{"formula": "GaAlNP", "sg": "P3m1", "case": "neutral V(Al) (next to 3 N), 36-atom cell", "xc": "LDA", "remark": "doubtful", "cell spin magnetic moment [Bohr magnetons]": 0.000, "highest spin magnetic moment among all atomic sites [Bohr magnetons]": 0.000}
{"formula": "WMoSe3Te", "sg": "P3m1", "case": "vanadium replacing molybdenum, 1 in 4", "xc": "PBE+D3(BJ)", "unit-cell parameter a [Å]": 3.344, "unit-cell edge length c [Å]": 12.81, "average distance from the impurity site to the 6 nearest atoms [Å]": 2.489, "relative change in mean atomic volume [%]": -0.780}
{"formula": "TiSi", "case": "slab model of the (010) surface, about 8 Å thick, with Ta for the outermost Ti", "xc": "PBE", "electron work function [eV]": 3.9}
{"formula": "LiAlBr4", "sg": "Cmmm", "case": "(100) surface, 12.6 Å film", "xc": "PW91", "calculated minimum direct band gap [eV]": 0.571}
{"formula": "Sn6Ge3Si5", "sg": "Cm", "case": "Sb(Sn) (site 2 of 6), 16.7% Sb", "xc": "r²SCAN+rVV10", "near-Fermi-level density of states (DOS, window half-width ≈ 0.4 eV) [states/eV per atom]": 0.231}
{"formula": "rock-salt MgS(001) surface", "sg": "Fm-3m", "case": "7.8 Å film", "xc": "HSE06@PBE", "electron affinity [eV]": 2.5}
{"formula": "AuCd(11-20) surface", "sg": "R-3m", "case": "6.0 Å film", "xc": "optB88-vdW", "near-Fermi-level density of states (DOS, window half-width ≈ 0.2 eV) [states/eV per atom]": 0.372}
{"formula": "CsFe2SiAs(100) surface", "sg": "I4mm", "case": "5.5 Å film", "xc": "PBE", "remark": "doubtful: it includes the strain energy of another functional's geometry", "surface energy [J/m2]": 0.8}